Simulation summary

DFT (r2SCAN) gives Sr3Al2O6 [P1] a heat of formation of -3.19 eV per atom. When Sr3Al2O6 (Pa-3) is measured, the formation enthalpy is -3544.7 kJ/mol, or -3.3398 eV/atom (298 K). DFT (r2SCAN) predicts that the (001) surface of β-MoGe2 [I4/mmm] (remark: on (001), next to Ge) has a r2SCAN activation energy for H$_{2}$O dissociation from the gas phase of 0.53 eV, a r2SCAN activation energy for dissociation of adsorbed H$_{2}$O of 0.70 eV, a TS energy for H$_{2}$O bond scission calculated with the r2SCAN meta-GGA of 0.525 eV and a r2SCAN dissociative adsorption energy of H$_{2}$O (adjacent fragments) of -0.43 eV. DFT (r2SCAN) gives Sc$_{2}$In (0001) [P6$_{3}$/mmc] a surface energy of 1.33 J/m2. DFT (r2SCAN) predicts that CaPb$_{7}$ [Fm$\bar{3}$m] has a magnetic moment of 0.00 μB/atom. DFT (r2SCAN) predicts that Ti4VC5 [I4/mmm] has a magnetic moment of 0.00 μB/atom. hybrid DFT (HSE06) gives Cd2MnTeO6 [P21/c] a magnetic moment of 0.00 μB/atom. r2SCAN+rVV10 gives Na$_{3}$ZnF$_{6}$ [P2$_{1}$/c] a calculated bandgap of 0.07 eV. r2SCAN with spin-orbit coupling, by independent particles and with the shift to HSE06's gap gives Sr$_{4}$BiAsO [I4mm] (gap: HSE06, wavelength: 589, thickness: 500) a polarization anisotropy of the absorption onset with spin-orbit coupling of 0.63 eV, an absorption coefficient α at λ = 589 nm (SOC included) of 8.49 per μm, a maximum theoretical photovoltaic efficiency of a 500 nm thick absorber layer including spin-orbit coupling of 29.0 % and a high-frequency dielectric constant in the independent-particle approximation with spin-orbit coupling of 7.47. DFT (r2SCAN) gives Zr$_{3}$GeO$_{8}$ [I$\bar{4}$2m] a high-frequency dielectric constant ε$_{∞}$ (r2SCAN) of 4.78. DFT (r2SCAN) predicts that GdHg [Pm$\bar{3}$m] has a magnetic moment of 3.90 μB/atom. r2SCANh gives Bi$_{15}$AlZr$_{8}$O$_{40}$ [P1] a calculated bandgap of 3.14 eV. DFT (r2SCAN) predicts that PtTl [P6/mmm] has a heat of formation of -0.17 eV per atom.